crystal; symmetry; case; functional; remark; substitution energy [eV]
tetragonal Nb₂Te; P4/nmm; iodine-on-tellurium substitution, 1 in 8; vdW-DF3-opt1; doubtful: it includes the strain energy of another functional's geometry; 0.4